Formula; Case; Functional; Remark; Result
OSG (SiCOH) with two methyl groups per three Si atoms (modeled as Si27C18O45H54); reaction Si-O + CH3OH → Si-OCH3 + H-O of one molecule with one Si-O bond, at one 1.63 Å bond picked for a low transition state and for a low product, with the attacked Si bonded to 4 O, and the leaving O to 2 Si at an angle of 126° to the bond; r²SCAN+rVV10; "this method missed its lab check on reaction energies; the glass is a bond-switching model"; energy of the product minus that of the free molecule plus the empty glass -0.57 eV
low quartz (silicon dioxide); nitrogen incorporated on the oxygen sublattice next to a hydrogen interstitial (N_O–H_i), charge +1, spin 1/2, about C1 symmetry, nucleus: Si with 3 O at 1.58 to 1.59 Å and 1 N at 1.80 Å, 1.8 Å from the atom with the most spin, mean of 2 alike; PBEsol on HSE06 geometries; the isotropic part lacks core polarization; "isotropic HFCC of ²⁹Si 25.9 MHz; ²⁹Si anisotropic hyperfine parameter b (with A∥ = a + 2b) 0.22 MHz"